First-principles data

formula & space group & case & method & remark & result \\
\hline
GeSi11 & Pmm2 & - & optB88-vdW & - & hole mass (harmonic mean over directions) 0.221 m_e; shear modulus (Hill average) 63.66 GPa; Young's modulus (Hill average) 153.1 GPa; Poisson's ratio (Hill average) 0.202; Vickers hardness (empirical estimate) 9.613 GPa \\
Al4As3Sb & Cm & - & PBEsol & - & hole mass (harmonic mean over directions) 0.224 m_e; shear modulus (Hill average) 36.06 GPa; Young's modulus (Hill average) 91.61 GPa; Poisson's ratio (Hill average) 0.270; Vickers hardness (empirical estimate) 5.446 GPa \\
GaAl3O6 & R3 & +0.75% biaxial strain in the (11-20) plane & PBEsol & doubtful & hole mass (harmonic mean over directions) 1.711 m_e \\
Al4TeSe2S & P3m1 & - & PBE+D3(BJ) & - & hole mass (harmonic mean over directions) 0.312 m_e \\
Föppl-structure dilithium peroxide & - & +0.75% (0001) biaxial strain & LDA & doubtful & hole mass (harmonic mean over directions) 2.564 m_e \\
As2TaNbO8 & Pm & - & PBE & - & hole mass (harmonic mean over directions) 2.020 m_e \\
Nb2O5 & Pmmn & +0.75% biaxial strain in the (010) plane & LDA & - & hole mass (harmonic mean over directions) 2.135 m_e; energy relative to the unstrained cell 1.184 meV/atom; mean in-plane stress, positive in tension 2.108 GPa \\
InAlBN3 & P3m1 & - & PBE & - & hole mass (harmonic mean over directions) 0.562 m_e \\
cassiterite (tin(IV) oxide) & - & - & PBEsol & - & hole mass (harmonic mean over directions) 1.428 m_e \\
Hf2ZrSiO8 & I-4m2 & constrained to the Hf2TiSiO8 lattice & PBE & - & hole mass (harmonic mean over directions) 4.059 m_e \\
ScGa4Al3N8 & Pm & -3% uniaxial strain along [100] & r2SCAN & - & hole mass (harmonic mean over directions) 0.713 m_e; energy relative to the unstrained cell 8.909 meV/atom; uniaxial stress, positive in tension -8.105 GPa \\
pyrargyrite (Ag3SbS3) & R3c & - & PBEsol & - & hole mass (harmonic mean over directions) 0.529 m_e \\